At the HSE06 level, HfMo3Se2Te6 in P3m1 shows a density of states N(E) averaged over approximately EF ± 0.4 eV of 0.126 states/eV per atom.
At the WC level, Hf3C2Sb in P6_3/mmc shows a density of states N(E) averaged over approximately EF ± 0.4 eV of 0.342 states/eV per atom.
At the PBEsol level, ZrTiTa12W2 in Fm-3 (+3% uniaxial strain along [110], other dimensions held) shows a density of states N(E) averaged over approximately EF ± 0.4 eV of 1.023 states/eV per atom, an energy relative to the unstrained structure of 12.42 meV/atom and a uniaxial stress (tension positive) of 7.499 GPa.
At the BEEF-vdW level, Zr3Ru3Si2Ge in P-62m (P-62m chemical order, 50% hetero-pairs) shows a density of states N(E) averaged over approximately EF ± 0.4 eV of 0.482 states/eV per atom.
At the r²SCAN level, Zr4MoGa3 in I4/mcm shows a density of states N(E) averaged over approximately EF ± 0.4 eV of 0.865 states/eV per atom.
According to PBEsol, CuWS4 in P2/c (external pressure of 4 GPa) has a density of states N(E) averaged over approximately EF ± 0.4 eV of 0.502 states/eV per atom.
According to v2-sregTM, In6O in R-3m has a density of states N(E) averaged over approximately EF ± 0.4 eV of 0.331 states/eV per atom.
At the rMS-RPBEl level, In4GaAlN3As3 in Cm (external pressure of 10 GPa) shows a density of states N(E) averaged over approximately EF ± 0.4 eV of 0.147 states/eV per atom.